{"compound": "AgSb", "space_group": "Pmma", "method": "rSCAN", "remark": "doubtful", "optical reflectance for 589 nm light [%]": 75.42, "index of refraction at 589 nm": 2.015, "extinction coefficient at 589 nm": 4.869}
{"compound": "ZrTa3Al2", "space_group": "Fmm2", "method": "r2SCAN", "V/N [A^3/atom]": 17.9}
{"compound": "ScTiAu2", "space_group": "Pmm2", "system": "3 + 3 superlattice", "method": "PBEsol", "mean separation ⟨d⟩ between scandium and its 12 closest neighbors [Å]": 2.975}
{"compound": "SrLiCuO2", "space_group": "Imma", "system": "1 + 1 superlattice", "method": "HSE06", "V/N [A^3/atom]": 14.3}